Computed values

- the reaction Al(CH3)3Br* → Al(CH3)3* + Br* on Mo(110): rev-vdW-DF2 (remark: this method missed its lab check; an adsorbate has partly split; a pose with a barely broken bond is lower; the path may rise further; only an estimate, as no saddle converged; further bonds break past the saddle) barrier height from the adsorbed reactant to the transition state 0.01 eV
- monoclinic zirconium dioxide, substitutional tungsten impurity at the zirconium site (W_Zr), lowest-energy structure taken separately for each charge: HSE06 hybrid DFT (remark: the supercell may bias an open shell's anisotropy; not checked against measurements) lowest principal elastic dipole moment at charge 0 (positive sign: defect expands the lattice) -6.0 eV, intermediate principal elastic dipole component, charge 0 (sign convention: positive = expansive) -5.4 eV, elastic dipole tensor, max. principal value (q = 0, > 0 for expansion) -2.8 eV
- single Ru adatom on one layer of pseudomorphic Pt on Ir(111): transition-state theory on RPBE with r2SCAN+rVV10's prefactor (remark: not checked against measurements; the added element's arrangement is assumed; only a scale, as the barrier is under 3 kT) hopping rate per path in the easiest direction at 400 °C 1.3e+11 s⁻¹
- SiH3 transfer from adsorbed cyclo[CH(SiH3)CHCHCHCH] to the Si-terminated C49-TiSi2(021) surface (axes a < c < b) to leave adsorbed Cp: r2SCAN+rVV10//rev-vdW-DF2 (remark: the same calculation in rev-vdW-DF2 missed its lab check; the barrier may be too low, as DFT didn't follow the whole path) barrier height from the adsorbed reactant to the transition state 1.20 eV, transition-state level on the energy profile, with the gas-phase reactant as zero -0.78 eV
- OH-covered Cu2O(100) (5.6 bridging OH per nm²), a model for native Cu oxide, reaction Ru(EtCp)2 → C14H17Ru* + H* (by C-H scission, and then H2O leaves to the gas; Ru(EtCp)2 = bis(ethylcyclopentadienyl)ruthenium) at a full inhibitor layer of bis(dimethylamino)dimethylsilane (bound by SiMe2(NMe2)2 + H* → SiC4H12N* + C2H7N; 1.4 per nm²), less one molecule per cell,, slab cell with a surface area of 1.43 nm²: optB88-vdW//r2SCAN+rVV10 (remark: not checked against measurements) energy of the transition state with respect to the separated reactants 0.32 eV, surface reaction barrier starting from the adsorbed state 1.76 eV, ΔE_TS = E_TS(with inhibitor) − E_TS(without inhibitor), best site on each surface -0.17 eV, final-state energy with products adsorbed, relative to reactants at infinite separation -0.05 eV, ΔE_rxn (separated reactants → separated products) -0.36 eV
- a-SiO2 with a free-OH surface coverage of 1.4 groups/nm², etch step (*O)3Si(OH) + HF(g) + HF(g) → (*O)3SiF + HF(g) + H2O(g) (HF replacing OH, with a second HF as the proton's relay), initial d(Si-O) = 1.62, 1.64, 1.64, 1.66 Å at the reacting Si, 1.62 Å bond broken, cell area 1.45 nm²: r2SCAN+rVV10 (remark: not checked against measurements; one patch of a glass that a learned potential made; one site of one small amorphous model; the surface is metastable, as it has a lower form) ΔE_ads of the co-adsorbed reactant pair (negative if favorable) -1.04 eV
- β-gallium(III) oxide, substitutional mercury impurity at the gallium site (Hg_Ga), at the Ga site with 6 O neighbors (average distance 2.00 Å), spin moment 2 μB in the +1 charge state and 1 μB in the 0 charge state: HSE06 + one-dimensional multiphonon theory (remark: the host also self-traps holes; depends on where the coupling is taken; such values missed their lab check badly, and real capture can be far faster) direct nonradiative multiphonon hole capture cross section at T = 300 K, initial charge state 0 2.2e-15 cm², direct nonradiative multiphonon hole capture cross section at T = 150 K, initial charge state 0 2.6e-15 cm², direct nonradiative multiphonon hole capture cross section at T = 450 K, initial charge state 0 2.1e-15 cm², direct multiphonon hole capture coefficient at 300 K for the defect in charge state 0 1.4e-08 cm³/s, apparent activation energy E_σ for hole capture at charge 0, from the cross-section near 300 K 0.00 eV
- Al at an Ru site in a-Ru46W28N26, avg. over sites: PBEsol on r2SCAN geometries (remark: not checked against measurements; a learned potential made the glass; only 1 site gave a value; sites were chosen for an easy hop of the host's atom) E_m (hop into adjacent Ru vacancy) 0.55 eV, ΔQ relative to Ru self-diffusion (ΔE_m − E_b, vacancy mechanism, E_b > 0 for attraction) -0.21 eV